First-principles data

amorphous indium gallium oxide with an atomic In:Ga ratio of 1:5, O atom (bonded to 3 Ga; 3.23 Å from the defect) at an O vacancy holding one H (charge +1; as H on metal; the missing O was bonded to 1 In and 2 Ga; nearest metals Ga at 1.7 Å, In at 2.2 Å, Ga at 2.8 Å, Ga at 3.0 Å and Ga at 3.3 Å)
functional: HSE06 on r2SCAN geometries
remark: such values missed their lab check; a learned potential made the glass; includes a lasting rearrangement of the glass
¹⁷O QCC (C_Q): 6.30 MHz